Relaxed structures from a DFT study of (2,4-dimethylpentadienyl)(ethylcyclopentadienyl)ruthenium adsorbed on β-Si3N4(0001) with 6.0 F and 6.0 NH per nm²

They can include metastable forms and reference structures, such as a clean host or a free molecule. Learned potentials proposed many of the starting structures, and made any amorphous part.

A slab (C14F9H47N60RuSi45), relaxed in r2SCAN+rVV10 with the first 60 atoms held:
176
Lattice="13.1581 0 0 -6.5791 11.3953 0 0 0 32" pbc="T T F"
H 10.907 0.976 5
H 6.859 1.361 5
H 1.971 1.461 5
H 4.328 4.775 5
H 0.28 5.159 5
H 8.55 5.26 5
H -2.251 8.573 5
H 6.859 8.957 5
H 1.971 9.058 5
H 4.546 1.866 5.36
H -0.657 2.727 5.36
H 9.268 3.005 5.359
H -2.033 5.664 5.36
H 5.922 6.525 5.36
H 2.689 6.803 5.359
H 4.546 9.463 5.36
H -0.657 10.323 5.36
H -3.89 10.602 5.359
N 8.772 0 6.197
Si 10.487 0.212 6.197
Si 7.731 1.379 6.197
Si 1.52 2.207 6.197
N -0.203 2.392 6.197
N 4.609 2.426 6.197
N 8.752 2.779 6.197
N 2.193 3.798 6.197
Si 3.908 4.011 6.197
Si 1.152 5.177 6.197
Si 8.099 6.006 6.197
N -1.97 6.225 6.197
N 6.376 6.191 6.197
N 2.173 6.577 6.197
N -4.386 7.597 6.197
Si -2.672 7.809 6.197
Si 7.731 8.975 6.197
Si 1.52 9.804 6.197
N -0.203 9.989 6.197
N 4.609 10.023 6.197
N -4.406 10.375 6.197
N 4.386 0 7.649
N 10.985 1.02 7.649
N 1.97 1.372 7.649
N 6.782 1.406 7.649
Si 5.059 1.591 7.649
Si -1.152 2.42 7.649
Si 9.251 3.586 7.649
N -2.193 3.799 7.649
N 4.406 4.818 7.649
N 0.203 5.205 7.649
N 8.549 5.171 7.649
Si -1.52 5.389 7.649
Si 5.427 6.218 7.649
Si 2.672 7.384 7.649
N 4.386 7.597 7.649
N -2.173 8.617 7.649
N 1.97 8.969 7.649
N 6.782 9.003 7.649
Si 5.059 9.188 7.649
Si -1.152 10.017 7.649
Si -3.908 11.183 7.649
N 8.772 0 9.104
Si 10.488 0.203 9.093
Si 7.739 1.386 9.092
Si 1.509 2.21 9.094
N -0.22 2.386 9.107
N 4.621 2.416 9.104
N 8.755 2.794 9.104
N 2.192 3.798 9.104
Si 3.909 4 9.092
Si 1.159 5.183 9.091
Si 8.089 6.009 9.091
N -1.959 6.214 9.105
N 6.361 6.183 9.104
N 2.176 6.591 9.103
N -4.387 7.596 9.103
Si -2.67 7.799 9.092
Si 7.739 8.983 9.092
Si 1.51 9.808 9.092
N -0.219 9.984 9.104
N 4.621 10.013 9.103
N -4.404 10.392 9.105
N 10.948 1.026 10.538
N 1.995 1.401 10.539
N 6.792 1.375 10.537
N 4.369 4.825 10.537
N 0.214 5.169 10.535
N 8.574 5.195 10.534
N -2.214 8.63 10.534
N 1.995 8.994 10.535
N 6.794 8.968 10.536
Si 5.075 1.59 10.571
Si -1.163 2.403 10.577
Si 9.245 3.6 10.572
Si -1.503 5.386 10.571
Si 5.416 6.202 10.569
Si 2.668 7.401 10.566
Si 5.077 9.182 10.567
Si -1.164 10.004 10.57
Si -3.915 11.201 10.572
N 4.385 0.002 10.674
N -2.193 3.798 10.675
N 4.388 7.595 10.665
N 4.609 2.501 11.946
N 8.692 2.739 11.946
N 6.438 6.151 11.944
N -1.964 6.304 11.944
N 2.118 6.542 11.939
N -0.143 9.945 11.945
N 4.607 10.086 11.941
N -4.473 10.342 11.946
Si 10.463 0.22 11.98
Si 7.727 1.348 11.981
Si 1.54 2.217 11.986
N -0.146 2.348 11.953
Si 3.881 4.029 11.983
Si 1.151 5.155 11.976
Si 8.125 6.017 11.976
Si -2.695 7.83 11.98
Si 7.726 8.948 11.981
Si 1.544 9.81 11.981
N 2.188 3.799 12.14
N -4.386 7.597 12.133
N 2.19 11.391 12.135
H 4.626 1.973 12.81
H -0.616 2.529 12.835
H 9.17 2.987 12.805
H -1.877 5.809 12.822
H 5.973 6.392 12.81
H 2.545 6.834 12.81
H 4.646 9.569 12.811
H -0.609 10.182 12.812
H -4.041 10.633 12.815
F 0.192 5.172 13.248
F 8.621 5.192 13.247
F 10.928 1.041 13.258
F 6.76 1.322 13.25
F 2.047 1.399 13.258
F 4.344 4.869 13.257
F -2.234 8.667 13.257
F 6.768 8.923 13.256
F 2.04 8.99 13.255
H -2.083 4.043 14.095
H 8.726 1.804 14.995
C -1.812 3.448 14.958
H 0.446 3.517 14.975
H 8.612 3.557 15.023
H -3.266 6.588 14.975
C -0.475 3.161 15.408
H -0.941 6.606 15.426
C 8.937 2.692 15.607
C 10.416 2.772 15.812
C -3.548 6.694 16.022
H 8.699 6.116 16.191
H -3.776 7.752 16.187
C -1.065 6.34 16.474
C -0.595 2.322 16.55
H 7.056 2.549 16.668
C 11.184 2.083 16.8
C 8.123 2.606 16.891
Ru -1.55 4.289 16.936
C -2.42 6.261 16.919
H 0.228 1.956 17.146
H -0.284 6.738 17.107
H 8.386 1.722 17.474
H 8.302 3.483 17.515
H 10.787 1.483 17.605
C -2.755 5.638 18.158
H 9.342 5.535 18.37
H 0.106 5.751 18.596
C -0.468 4.845 18.729
C -1.871 4.88 18.985
H 0.075 4.07 19.263
H 9.659 3.701 19.795
C 10.678 4.001 20.044
H 11.28 3.102 20.184
H -2.504 4.528 21.003
